DFT results

Rb₃TaSe₄ (Pnma, orthorhombic) by r2SCAN+rVV10 → stabilisation energy of the self-trapped hole relative to the delocalised hole 0.09 eV, hole polaron level above the VBM 0.42 eV
MgZnSnO4 (P4122) by r²SCAN → stabilisation energy of the self-trapped hole relative to the delocalised hole 0.411 eV, hole polaron level above the VBM 1.48 eV
chalcopyrite ZnSiAs2 (I-42d) by r²SCAN (remark: no self-trapped carrier was found) → stabilisation energy of the self-trapped hole relative to the delocalised hole 0.00 eV
CdZn₃S₄ (P4̄3m, cubic) by r2SCAN+rVV10 (remark: no self-trapped carrier was found) → stabilisation energy of the self-trapped hole relative to the delocalised hole 0.00 eV
AgMg₂GaTe₄ (Pmn2₁, orthorhombic) by r²SCAN (remark: no self-trapped carrier was found) → stabilisation energy of the self-trapped hole relative to the delocalised hole 0.00 eV
Si₂BP (I4̄2d, tetragonal) by r²SCAN (remark: no self-trapped carrier was found) → stabilisation energy of the self-trapped hole relative to the delocalised hole 0.00 eV
beta-Ga2Se3 (Cc) by r²SCAN (remark: no self-trapped carrier was found) → stabilisation energy of the self-trapped hole relative to the delocalised hole 0.00 eV
In2SnTe (I-42d) by r2SCAN+rVV10 (remark: no self-trapped carrier was found) → stabilisation energy of the self-trapped hole relative to the delocalised hole 0.00 eV
Rb₃Ca₂F₇ (P4₂/mnm, tetragonal) by r²SCAN → stabilisation energy of the self-trapped hole relative to the delocalised hole 1.90 eV, hole polaron level above the VBM 4.73 eV
CdSbP (C2, monoclinic) by r2SCAN+rVV10 (remark: no self-trapped carrier was found) → stabilisation energy of the self-trapped hole relative to the delocalised hole 0.00 eV
Ag₂InGaO₄ (P2/m, monoclinic) by r2SCAN+rVV10 (remark: no self-trapped carrier was found) → stabilisation energy of the self-trapped hole relative to the delocalised hole 0.00 eV
La₃ZnAlS₇ (P6₃, hexagonal) by r²SCAN (remark: no self-trapped carrier was found) → stabilisation energy of the self-trapped hole relative to the delocalised hole 0.00 eV
RbNdTe₂ (R3̄m, rhombohedral) by r2SCAN+rVV10 (remark: no self-trapped carrier was found) → stabilisation energy of the self-trapped hole relative to the delocalised hole 0.00 eV
AgZn2AlSe4 (I-42m) by r²SCAN (remark: no self-trapped carrier was found) → stabilisation energy of the self-trapped hole relative to the delocalised hole 0.00 eV
RbCu₂VS₄ (Ama2, orthorhombic) by r²SCAN (remark: no self-trapped carrier was found) → stabilisation energy of the self-trapped hole relative to the delocalised hole 0.00 eV
Zn₂GeSiP₄ (I4̄, tetragonal) by r²SCAN (remark: no self-trapped carrier was found) → stabilisation energy of the self-trapped hole relative to the delocalised hole 0.00 eV
Ga₂Si₂O₇ (C2/m, monoclinic) by r²SCAN → stabilisation energy of the self-trapped hole relative to the delocalised hole 1.28 eV, hole polaron level above the VBM 3.16 eV, depth of the small hole polaron state localised on oxygen 3.16 eV
MgZnSeS (P3m1) by r²SCAN (remark: no self-trapped carrier was found) → stabilisation energy of the self-trapped hole relative to the delocalised hole 0.00 eV
stannite Cu₂ZnSiTe₄ (I4̄2m, tetragonal) by r²SCAN (remark: no self-trapped carrier was found) → stabilisation energy of the self-trapped hole relative to the delocalised hole 0.00 eV
chalcopyrite copper aluminum sulfide by r²SCAN (remark: no self-trapped carrier was found) → stabilisation energy of the self-trapped hole relative to the delocalised hole 0.00 eV
PrZnSbO (P4/nmm, tetragonal) by r²SCAN (remark: no self-trapped carrier was found) → stabilisation energy of the self-trapped hole relative to the delocalised hole 0.00 eV
SrAlSiN3 (Pmn21) by r2SCAN+rVV10 → stabilisation energy of the self-trapped hole relative to the delocalised hole 0.21 eV, hole polaron level above the VBM 0.69 eV
CsLuCdTe3 (Cmcm) by r²SCAN (remark: no self-trapped carrier was found) → stabilisation energy of the self-trapped hole relative to the delocalised hole 0.00 eV
RaLaAuS₃ (Cmcm, orthorhombic) by r2SCAN+rVV10 (remark: no self-trapped carrier was found) → stabilisation energy of the self-trapped hole relative to the delocalised hole 0.00 eV
SrGa₂Te₂Se₂ (Cccm, orthorhombic) by r2SCAN+rVV10 (remark: no self-trapped carrier was found) → stabilisation energy of the self-trapped hole relative to the delocalised hole 0.00 eV
Ca4As2S (I-42d) by r2SCAN+rVV10 (remark: no self-trapped carrier was found) → stabilisation energy of the self-trapped hole relative to the delocalised hole 0.00 eV
Ag₂HgO₂ (P4₃2₁2, tetragonal) by r²SCAN (remark: no self-trapped carrier was found) → stabilisation energy of the self-trapped hole relative to the delocalised hole 0.00 eV
scandium metaphosphate (P1̄, triclinic) by r²SCAN → stabilisation energy of the self-trapped hole relative to the delocalised hole 1.17 eV, hole polaron level above the VBM 2.81 eV
AgMg₂InTe₄ (I4̄2m, tetragonal) by r2SCAN+rVV10 (remark: no self-trapped carrier was found) → stabilisation energy of the self-trapped hole relative to the delocalised hole 0.00 eV
Zn₃Te₂Se (Cc, monoclinic) by r2SCAN+rVV10 (remark: no self-trapped carrier was found) → stabilisation energy of the self-trapped hole relative to the delocalised hole 0.00 eV
CuBSeS (Cc, monoclinic) by r²SCAN (remark: no self-trapped carrier was found) → stabilisation energy of the self-trapped hole relative to the delocalised hole 0.00 eV
TlYTe₄ (P4/nbm, tetragonal) by r²SCAN (remark: no self-trapped carrier was found) → stabilisation energy of the self-trapped hole relative to the delocalised hole 0.00 eV